- Sc₃Zn₃Al (space group Imm2, no. 44): r2SCAN Fermi-level density of states 0.61 per eV per atom
- Pd6BP (space group P-31c): r2SCAN Fermi-level density of states 0.42 per eV per atom
- La₆RuRhIr₂ (space group R3, no. 146): r2SCAN Fermi-level density of states 0.50 per eV per atom
- La₂RhAl₃ (space group R-3m, no. 166): r2SCAN Fermi-level density of states 0.49 per eV per atom
- LaCeRu₂Sn₂ (space group Cm, no. 8): r2SCAN Fermi-level density of states 0.47 per eV per atom
- BaIrInSn (space group R3m, no. 160): r2SCAN Fermi-level density of states 0.57 per eV per atom
- CaPdIn₃ (space group Pnma, no. 62): r2SCAN Fermi-level density of states 0.33 per eV per atom
- MoMn₂ (space group P6₃/mmc, no. 194): r2SCAN Fermi-level density of states 0.75 per eV per atom
- CaMgIn (space group P-62m): r2SCAN Fermi-level density of states 0.25 per eV per atom
- CaLa2Sn5 (space group Cmcm): r2SCAN Fermi-level density of states 0.46 per eV per atom
- Mo4SnGeC2 (space group P-6m2): r2SCAN Fermi-level density of states 0.56 per eV per atom
- Y₂Pd₃PtAl₂ (space group P3m1, no. 156): r2SCAN Fermi-level density of states 0.53 per eV per atom
- Ag₆ZnAl₃ (space group P2₁/m, no. 11): r2SCAN Fermi-level density of states 0.28 per eV per atom
- MgVB₄ (space group Immm, no. 71): r2SCAN Fermi-level density of states 0.083 per eV per atom
- YMgAu₄Al₂ (space group R-3m, no. 166): r2SCAN Fermi-level density of states 0.36 per eV per atom
- CoTe (space group P63/mmc): r2SCAN Fermi-level density of states 0.31 per eV per atom